crystal; symmetry; case; theory; remark; result; experimental value
MoPt3; P63/mmc; -; PBEsol; -; "shear sound speed (polycrystalline) 2.450 km/s; Debye temperature ΘD from the average sound velocity 331.6 K"; -
BaTiPb2O6; P4mm; -; revTPSS; -; electron effective mass m* 0.23 m₀; -
Ti2Pb3 intermetallic; No. 43; -; PET-OMat-S (machine-learned potential); -; atomic volume 24.1 A^3/atom; -
NbPt2Al3; P4/mmm; -; LDA; -; ΔHf -0.73 eV per atom; -
CO2; Cmce; -; SOGGA11; -; electron effective mass m* 1.90 m₀; -
FeO4 (iron oxide); No. 121; -; HSE06+D3; -; atomic volume 15.6 A^3/atom; -
ScInSi2O7; Imma; -3% biaxial strain in the (001) plane; r²SCAN; -; electron effective mass m* 0.57 m₀; -
C28H24N2O4S4; No. 2; under 1 GPa; HSE06+D3(BJ); doubtful: the cell isn't fully relaxed; electron effective mass m* 1.86 m₀; -
MnCoTiSi2 (manganese cobalt titanium silicide); No. 119; -; SOGGA; -; calculated band gap Eg 0.00 eV; -
Mg3P2 (trimagnesium diphosphide); No. 12; -1.6% biaxial strain parallel to (001); SevenNet-0 (machine-learned potential); -; "E(ε) − E(0) 3.775 meV atom⁻¹; ⟨σ∥⟩ (tension positive) -1.906 GPa"; -
C1 Fe6 Ge2; No. 189; -; LDA; -; "DOS near EF (about ±0.2 eV) 0.702 states/eV per atom; spin polarisation in the vicinity of the Fermi level -70.14 %; maximum site-projected spin moment 2.308 Bohr magnetons"; -
TiB12 (titanium boride); No. 225; -; LDA; -; calculated band gap Eg 0.00 eV; -
PbSiO4; F-43m; -; SevenNet-l3i5 (machine-learned potential); -; minimum optical phonon frequency ω_min at the Γ point (imaginary modes negative) -154.7 cm^-1; -
SnSi5C6; R3; -1% uniaxial strain along [0001]; PET-OMAD-S (machine-learned potential); -; atomic volume 11.1 A^3/atom; -
PdV7Ge4 (palladium vanadium germanide); No. 164; cell parameters taken from PdNi7Ge4; HSE06; -; calculated band gap Eg 0.00 eV; -
AlSn2NbO6 (aluminum tin niobium oxide); No. 38; -; mBJ; doubtful; electron effective mass m* 0.85 m₀; -
TiVIr6 intermetallic; No. 187; under 20 GPa; MS1; -; DOS near EF (about ±0.2 eV) 0.542 states/eV per atom; -
NbCoGe (niobium cobalt germanide); No. 62; -; OFR2; -; DOS near EF (about ±0.4 eV) 0.599 states/eV per atom; -
Bi1 Ga3 P1 Sb1; No. 156; -; r²SCAN; -; DOS near EF (about ±0.2 eV) 0.080 states/eV per atom; -
As1 B4 Ga1 Sb4; No. 8; -; r²SCAN; -; ⟨d⟩ from the B site to its 4 NNs 2.264 angstrom; -
Fe6Pd5Ni; Immm; -; r²SCAN; -; atomic volume 13.3 A^3/atom; -
Be2F3I; Cm; -; HSE06+BSE; -; "electron–hole binding energy of the lowest direct excitonic state 1.512 eV; spectral position of the lowest-energy bright exciton 4.763 eV; RI at 589 nm (incl. excitons) 1.645"; -
BiTiF6 (bismuth titanium fluoride); No. 148; uniaxial [0001] strain of +1.5%; PBEsol; -; "DOS near EF (about ±0.2 eV) 0.854 states/eV per atom; spin polarisation in the vicinity of the Fermi level 99.98 %; maximum site-projected spin moment 0.858 Bohr magnetons; E(ε) − E(0) 0.611 meV atom⁻¹; uniaxial stress σ (positive in tension) 0.315 GPa"; -
Sc2S3 (scandium sesquisulfide); No. 166; -; revM11; -; "calculated minimum vertical band gap 8.675 eV; median ħω of optical transitions 11.70 eV"; Sc2S3 (Fddd): band gap 2.78 eV